Simulation summary

orthorhombic Ga4Au5Ca2 in Fmmm; r2SCAN meta-GGA; imaginary part of the interband dielectric function at 3 eV: 8.3; imaginary part of the interband dielectric function at 5 eV: 5.6
tetragonal AlFe6Ti in P4/mmm; r2SCAN meta-GGA; imaginary part of the interband dielectric function at 3 eV: 16; imaginary part of the interband dielectric function at 5 eV: 6.9
Sc5Pd9Si7 in P-6; r2SCAN meta-GGA; imaginary part of the interband dielectric function at 0.5 eV: 31; imaginary part of the interband dielectric function at 0.75 eV: 30; imaginary part of the interband dielectric function at 1 eV: 37; imaginary part of the interband dielectric function at 1.25 eV: 36; imaginary part of the interband dielectric function at 1.5 eV: 30; imaginary part of the interband dielectric function at 2 eV: 22
rhombohedral Y8SiSe3S3 in R-3m; r2SCAN meta-GGA; imaginary part of the interband dielectric function at 0.5 eV: 66; imaginary part of the interband dielectric function at 0.75 eV: 26; imaginary part of the interband dielectric function at 1 eV: 21; imaginary part of the interband dielectric function at 1.25 eV: 14; imaginary part of the interband dielectric function at 1.5 eV: 12; imaginary part of the interband dielectric function at 2 eV: 6.3
tetragonal Sn4Au3PdBa2 in P-4m2; r2SCAN meta-GGA; imaginary part of the interband dielectric function at 3 eV: 9.4; imaginary part of the interband dielectric function at 5 eV: 6.0
tetragonal Ga6PdY in P4/mmm; r2SCAN meta-GGA; imaginary part of the interband dielectric function at 3 eV: 18; imaginary part of the interband dielectric function at 5 eV: 6.2
AuZnIn4 in P4/mmm; r2SCAN meta-GGA; imaginary part of the interband dielectric function at 3 eV: 9.1; imaginary part of the interband dielectric function at 5 eV: 2.6
rhombohedral WNb3Zr2 in R-3m; r2SCAN meta-GGA; imaginary part of the interband dielectric function at 0.5 eV: 85; imaginary part of the interband dielectric function at 0.75 eV: 51; imaginary part of the interband dielectric function at 1 eV: 36; imaginary part of the interband dielectric function at 1.25 eV: 33; imaginary part of the interband dielectric function at 1.5 eV: 30; imaginary part of the interband dielectric function at 2 eV: 34
tetragonal MgPrSi2 in I41/amd; r2SCAN meta-GGA; imaginary part of the interband dielectric function at 3 eV: 19; imaginary part of the interband dielectric function at 5 eV: 8.0
LaNiBC in P4/nmm; r2SCAN meta-GGA; imaginary part of the interband dielectric function at 0.5 eV: 19; imaginary part of the interband dielectric function at 0.75 eV: 26; imaginary part of the interband dielectric function at 1 eV: 23; imaginary part of the interband dielectric function at 1.25 eV: 20; imaginary part of the interband dielectric function at 1.5 eV: 16; imaginary part of the interband dielectric function at 2 eV: 16
tetragonal Ga2IrRhCa in I-4m2; r2SCAN meta-GGA; imaginary part of the interband dielectric function at 0.5 eV: 23; imaginary part of the interband dielectric function at 0.75 eV: 19; imaginary part of the interband dielectric function at 1 eV: 46; imaginary part of the interband dielectric function at 1.25 eV: 42; imaginary part of the interband dielectric function at 1.5 eV: 27; imaginary part of the interband dielectric function at 2 eV: 18
rhombohedral Al2ZnAu4Ca in R-3m; r2SCAN meta-GGA; imaginary part of the interband dielectric function at 3 eV: 9.0; imaginary part of the interband dielectric function at 5 eV: 4.1
tetragonal In3Cs2 in I4/mmm; r2SCAN meta-GGA; imaginary part of the interband dielectric function at 0.5 eV: 3.5; imaginary part of the interband dielectric function at 0.75 eV: 9.3; imaginary part of the interband dielectric function at 1 eV: 9.7; imaginary part of the interband dielectric function at 1.25 eV: 15; imaginary part of the interband dielectric function at 1.5 eV: 28; imaginary part of the interband dielectric function at 2 eV: 20
orthorhombic Y3LaSb4 in Cmmm; r2SCAN+rVV10; imaginary part of the interband dielectric function at 0.5 eV: 1.2; imaginary part of the interband dielectric function at 0.75 eV: 2.7; imaginary part of the interband dielectric function at 1 eV: 11; imaginary part of the interband dielectric function at 1.25 eV: 15; imaginary part of the interband dielectric function at 1.5 eV: 13; imaginary part of the interband dielectric function at 2 eV: 11
orthorhombic Zn3Au8Cu2 in Cmmm; r2SCAN meta-GGA; imaginary part of the interband dielectric function at 0.5 eV: 87; imaginary part of the interband dielectric function at 0.75 eV: 52; imaginary part of the interband dielectric function at 1 eV: 37; imaginary part of the interband dielectric function at 1.25 eV: 24; imaginary part of the interband dielectric function at 1.5 eV: 16; imaginary part of the interband dielectric function at 2 eV: 9.3
MgTa2Pd9 in P4/mmm; r2SCAN meta-GGA; imaginary part of the interband dielectric function at 3 eV: 22; imaginary part of the interband dielectric function at 5 eV: 7.0